First-principles data

Ti2AlB6 [No. 191] by r²SCAN → density 4.07 g/cm³, cohesive energy 6.29 eV/atom, states at Fermi level 0.164 per eV per atom